formula  symmetry  case  functional  remark  result
YLu3Ni16Cd4 intermetallic  P-43m  -  r2SCAN  -  density of electronic states g(E) within roughly 0.4 eV on either side of the Fermi level 0.792 states/eV per atom; mixing enthalpy with respect to F-43m YNi4Cd and F-43m LuNi4Cd 0.213 meV/atom
Ca2La2Ru  P2/m  -  HSE06  -  density of electronic states g(E) within roughly 0.4 eV on either side of the Fermi level 0.747 states/eV per atom
indium selenide (In2Se)  C2/m  In-site Cd (next to 4 In and 2 Se), 1 out of 16  PBEsol  -  density of electronic states g(E) within roughly 0.4 eV on either side of the Fermi level 0.239 states/eV per atom
Ag2SbTe2Se  Cm  neutral Se-on-Ag antisite, periodic cell with 36 atoms  MGGAC  doubtful: the average over energy may be far from the value at the Fermi level itself, and can even change the other way  density of electronic states g(E) within roughly 0.4 eV on either side of the Fermi level 0.524 states/eV per atom
RhCo2 intermetallic  Fd-3m  neutral Rh monovacancy, periodic cell with 24 atoms  PBEsol  -  density of electronic states g(E) within roughly 0.4 eV on either side of the Fermi level 1.181 states/eV per atom; spin polarization around the Fermi energy -63.26 %; net magnetic moment of the simulation cell (spin only) 35.39 μ_B; highest spin magnetic moment among all atomic sites 1.900 μ_B
tetragonal Pt2Si  -  -  vdW-DF2  -  density of electronic states g(E) within roughly 0.4 eV on either side of the Fermi level 0.276 states/eV per atom
MgAu8Al2 intermetallic  P-1  neutral Au monovacancy (13-fold site), periodic cell with 33 atoms  HISS  -  density of electronic states g(E) within roughly 0.4 eV on either side of the Fermi level 0.207 states/eV per atom
Co7Ni5 intermetallic  Pmm2  neutral Co monovacancy (site 5 of 5), periodic cell with 36 atoms  AM05  -  density of electronic states g(E) within roughly 0.4 eV on either side of the Fermi level 1.225 states/eV per atom; spin polarization around the Fermi energy -63.67 %; net magnetic moment of the simulation cell (spin only) 42.79 μ_B; highest spin magnetic moment among all atomic sites 1.684 μ_B
Ir2CoNi  I4/mmm  Zn substituting for Ni, 1 in 8  HISS  -  density of electronic states g(E) within roughly 0.4 eV on either side of the Fermi level 0.360 states/eV per atom; spin polarization around the Fermi energy -33.30 %; highest spin magnetic moment among all atomic sites 2.391 μ_B
Hf2RhNiCu2Al2  P-4m2  Rh-site Pd, 1 out of 4  r²SCAN+rVV10+SOC  -  density of electronic states g(E) within roughly 0.4 eV on either side of the Fermi level 0.458 states/eV per atom
titanium vanadium antimonide (TiV5Sb2)  P-4m2  neutral vanadium-on-Ti antisite, periodic cell with 32 atoms  r²SCAN+SOC  -  density of electronic states g(E) within roughly 0.4 eV on either side of the Fermi level 0.941 states/eV per atom
yttrium cobalt gallium germanide (Y2Co4GaGe3)  C222  -  HISS  -  density of electronic states g(E) within roughly 0.4 eV on either side of the Fermi level 0.430 states/eV per atom